Simulation summary

r²SCAN predicts that double perovskite strontium yttrium ruthenate has a net magnetization of 0.00 μB per atom. r2SCAN+rVV10 with HSE06 band edges gives a phosphorus vacancy in Ba₂P₂Se₆ (barium hexaselenohypodiphosphate) (P2₁/c) a zero-phonon line for hole capture in charge state -1 of 1.58 eV, a dFC (hole capture, initial charge state -1) of 0.70 eV, a PL peak position for radiative hole capture by the -1 charge state of 0.89 eV and a PL band width W(300 K) for hole capture by the -1 state of 0.45 eV. r2SCAN+rVV10 with HSE06 band edges predicts that the hydrogen interstitial in BaGe₂As₂ (P4₂mc) (under the most favorable growth conditions for the defect) has a formation energy with the Fermi level at midgap of 1.52 eV. r²SCAN gives the (100) surface of cubic Laves phase Al₂Gd (half a plane of Gd termination above 2 Al) a shift of the outer Gd atoms toward the vacuum, relative to the slab midplane of -0.11 angstrom. r²SCAN predicts that N on O's site next to Na on Mg's site in MgO (Fm-3m) has a ΔE relative to the closest pair (lowest found, q = -2, d = 3.64 Å) of -0.59 eV and a ΔE relative to the closest pair (lowest found, q = -2, d = 4.7 Å) of -0.59 eV. HSE predicts that the (100) surface of Sc₂Ni₂O₇ (Fd-3m) (half a plane of Ni₂Sc₂ termination above O, from the bulk band edges) has an ionisation energy of 7.86 eV. r²SCAN gives the (0001) surface of MgNi6Si6 (P6/mmm) (ending in 3 Ni over Si) an electron work function of 4.77 eV. HSE predicts that a nitrogen-for-oxygen substitution adjacent to a barium-for-hafnium substitution in monoclinic hafnium oxide (remark: the host may rearrange around Ba_Hf(0)) has a pair binding energy (isolated defects minus complex) for (Ba_{Hf}-N_{O})²⁺ formed from Ba_{Hf}⁰ + N_{O}²⁺ of 3.09 eV. r2SCAN+rVV10 predicts that C₈H₆Cl₂Cu₂N₄ (P2₁/c) has an E_f of -0.03 eV atom⁻¹. HSE gives a gallium vacancy in corundum-type gallium oxide an E(2−/3−) - E_VBM of 1.97 eV and an E_CBM - E(2−/3−) of 2.65 eV. DD-RSH-CAM predicts that a strontium-for-silver substitution in AuAgBa₄O₆ (Cmcm) (remark: further charges may be stable) has an E(+/−) - E_VBM of 2.46 eV and an E_CBM - E(+/−) of 1.48 eV. HSE gives Al on Si's site in Cu2HgSiSe2S2 (Fmm2) an acceptor ionization energy (0/−) of 0.04 eV and an E_CBM - E(0/−) of 1.28 eV. r2SCAN with HSE06 band edges gives N on S's site in CuIn2PS2 (I-4m2) (remark: further charges may be stable) a zero-phonon line for electron capture in charge state 0 of 0.49 eV, a Franck–Condon shift for electron capture at charge 0 of 0.16 eV, a mean phonon energy ħω for electron capture at q = 0 of 23 meV, a HR factor S, lower limit (e⁻ capture, charge state 0) of 6.9, a classical NMP barrier (e⁻ capture, initial charge state 0) of 0.18 eV and a PL band maximum ħω_max for radiative capture of a CBM electron in charge state 0 of 0.33 eV. HSE gives a titanium-for-aluminum substitution adjacent to a beryllium-for-aluminum substitution in 2H-aluminum nitride a total magnetization for charge state q = +1 of 1 Bohr magnetons, a total magnetization for charge state q = 0 of 0 Bohr magnetons, a total magnetization for charge state q = -1 of 1 Bohr magnetons and a total magnetization for charge state q = -2 of 2 Bohr magnetons. r2SCAN with HSE06 band edges predicts that an oxygen-for-phosphorus substitution in HgP₂ (P4₃2₁2) (at (0.02, 0.02, 0.63) on the 8b Wyckoff position) has a number of unpaired electrons in the +1 charge state of 0.00, a number of unpaired electrons in the 0 charge state of 1 and a number of unpaired electrons in the -1 charge state of 0.00. r2SCAN+rVV10 gives the (110) surface of BeHgTe₂ (I-42d) (Te termination above HgBe, from the bulk band edges) an electron affinity χ of 3.79 eV.